Computed values

r2SCAN+rVV10 run on monoclinic Bi5La6Te(010) slab (space group C2/m), outermost layer La2Bi2, subsurface La2Bi2 finished: work function φ = 3.38 eV
r2SCAN run on hexagonal VNb3S6(10-11) slab (space group P6322), outermost layer S, subsurface S, Nb, S and V finished: work function φ = 4.72 eV
r2SCAN+rVV10 run on tetragonal ordered GeTe0.8Se0.2(1110) slab (space group I4/mmm), outermost layer Ge5Te4Se, subsurface Ge5Te4Se finished: work function φ = 4.55 eV
r2SCAN run on cubic InCu4Sc(111) slab (space group F-43m), outermost layer In, subsurface Cu finished: work function φ = 4.80 eV
r2SCAN run on rhombohedral Pd3Ca2Ge(0001) slab (space group R-3m), outermost layer Ge, subsurface Ca finished: work function φ = 3.17 eV
r2SCAN run on Y11Sn10 (space group I4/mmm), (001) surface, ending in Y4Sn8 over 4 Y finished: work function φ = 4.01 eV
r2SCAN run on orthorhombic CoSe2 (space group Pnnm), (110) surface, ending in half a plane of Se over Se finished: work function φ = 5.65 eV
r2SCAN run on tetragonal TiSc4N5(101) slab (space group I4/mmm), outermost layer a half layer of N, subsurface Sc, N, Sc, N and Ti finished: work function φ = 3.08 eV
r2SCAN run on tetragonal CdHf2(001) slab (space group I4/mmm), outermost layer Cd, subsurface Hf finished: work function φ = 3.52 eV
r2SCAN run on orthorhombic GaIr2LaCa(101) slab (space group Imm2), outermost layer La, subsurface 2 Ir finished: work function φ = 1.98 eV
r2SCAN run on Y4Ni3Al (space group Pmm2), (001) surface, ending in Y over Al finished: work function φ = 3.27 eV
r2SCAN run on orthorhombic GaCu2LaSr2O7(310) slab (space group Ima2), outermost layer Cu, subsurface Sr finished: work function φ = 3.54 eV
r2SCAN run on YMnGe (space group Pnma), (100) surface, ending in Y over Mn finished: work function φ = 2.66 eV
r2SCAN run on LaSn (space group Cmcm), (010) surface, ending in La over Sn finished: work function φ = 2.36 eV
r2SCAN run on monoclinic RhMg5(20-1) slab (space group C2/m), outermost layer Mg, subsurface Mg and Mg finished: work function φ = 3.64 eV
r2SCAN run on hexagonal SnHgYb(0001) slab (space group P63mc), outermost layer Yb, subsurface Hg finished: work function φ = 2.41 eV
r2SCAN run on orthorhombic Al4IrNiSc2(100) slab (space group Amm2), outermost layer Al, subsurface ScNi finished: work function φ = 4.18 eV
r2SCAN+rVV10 run on orthorhombic PdBa2S3(001) slab (space group Immm), outermost layer S, subsurface Ba finished: work function φ = 4.01 eV
r2SCAN run on monoclinic SnGa3Rh2Ca2(001) slab (space group Cm), outermost layer Ga, subsurface Rh finished: work function φ = 4.15 eV
r2SCAN run on TmRhGe (space group Pnma), (100) surface, ending in 2 Tm over Rh finished: work function φ = 3.24 eV
r2SCAN run on cubic Sn3Ca(111) slab (space group Pm-3m), outermost layer Sn3Ca, subsurface Sn3Ca finished: work function φ = 3.60 eV
r2SCAN run on tetragonal ZnAg4La5(100) slab (space group P4/mmm), outermost layer Ag2Zn (out of Ag4Zn), subsurface 5 La finished: work function φ = 3.70 eV
r2SCAN+rVV10 run on hexagonal Bi3Th5(10-11) slab (space group P63/mcm), outermost layer 2 Th, subsurface Bi finished: work function φ = 3.27 eV
r2SCAN run on cubic GaCa3O(210) slab (space group Pm-3m), outermost layer Ca2O, subsurface CaGa finished: work function φ = 2.45 eV